Calculations on calcium chromate(V) (C2/c, #15) (temperature: 300) with hybrid DFT (HSE06) (remark: without scattering by spins, k-mesh untested) yield a maximum directional lattice thermal conductivity κ_lat at T = 300 K (BTE with HSE06 force constants) of 2.05 W/m-K, a mean phonon thermal conductivity κ_ph at 300 K for isotopically pure material (Boltzmann transport, HSE06) of 1.80 W/m-K, a BTE-calculated a-axis lattice thermal conductivity κ_L at T = 300 K at the HSE06 level of 1.66 W/m-K, a κ_L along b at 300 K (BTE, HSE06) of 1.78 W/m-K and a c-axis lattice thermal conductivity at 300 K from the Boltzmann transport equation with HSE06 of 2.03 W/m-K. Calculations on NO₃SBF₄ (P1, #1) with rev-vdW-DF2 yield a density ρ of 1.98 g cm⁻³ and an energy above the convex hull of competing phases of 90 meV per atom. With hybrid DFT (HSE06), we obtain for Cd₂SeS (Pna2₁, #33) a computed bandgap of 1.89 eV. With r2SCAN+rVV10, we obtain for silver chloride (P4/nmm, #129) an energy of the next band above the CBM at the same k-point, relative to the CBM of 1.90 eV, a minimum splitting between the top two valence bands near the VBM of 0.00 eV, a smallest principal effective mass of holes of 1.34 mₑ, a maximum eigenvalue of the hole effective-mass tensor of 4.01 mₑ, an abs(E_v↑ − E_v↓) of 0.00 eV and a splitting between the top two valence bands at the VBM of 0.33 eV.